* NaCl-type niobium monocarbide, on the lattice of NbN: WC density of states within about 0.2 eV of the Fermi level 0.346 states/eV per atom, mean Fermi velocity 8.440 10⁵ m/s
* titanium dibromide [P-3m1]: LDA density of states within about 0.2 eV of the Fermi level 0.764 states/eV per atom, mean Fermi velocity 2.528 10⁵ m/s, largest spin moment on one atom 0.000 μB
* CdPd [P-6m2], on the lattice of AgCd: r²SCAN density of states within about 0.2 eV of the Fermi level 0.436 states/eV per atom, mean Fermi velocity 7.698 10⁵ m/s, shear modulus (Hill average) 23.03 GPa, Young's modulus (Hill average) 62.13 GPa, elastic constant C11 91.89 GPa, elastic constant C12 50.55 GPa
* AlP3Sc2 [P-6m2], on the lattice of Sc2AlAs3: rSCAN density of states within about 0.2 eV of the Fermi level 0.157 states/eV per atom
* C3VWZr [P3m1]: PBE density of states within about 0.2 eV of the Fermi level 0.469 states/eV per atom
* bismuth monotelluride [Fm-3m], +1.5% biaxial strain in the (110) plane, other dimensions held: LDA density of states within about 0.2 eV of the Fermi level 0.788 states/eV per atom, energy relative to the unstrained cell 5.171 meV/atom, mean in-plane stress, positive in tension 1.682 GPa
* tin ditelluride, free-standing 2D crystal: PBEsol density of states within about 0.2 eV of the Fermi level 0.504 states/eV per atom
* AuHf2 [I4/mmm]: PBEsol density of states within about 0.2 eV of the Fermi level 0.365 states/eV per atom, mean Fermi velocity 4.842 10⁵ m/s
* AgLuOsY [F-43m]: PBEsol density of states within about 0.2 eV of the Fermi level 0.507 states/eV per atom, mean Fermi velocity 6.097 10⁵ m/s
* N3Nb2Ti [P-3m1]: LDA density of states within about 0.2 eV of the Fermi level 0.450 states/eV per atom
* NiSi2 [Fm-3m]: rSCAN density of states within about 0.2 eV of the Fermi level 0.273 states/eV per atom, mean Fermi velocity 6.681 10⁵ m/s
* Al2BaO6Pb [P4/mmm]: RPBE density of states within about 0.2 eV of the Fermi level 0.502 states/eV per atom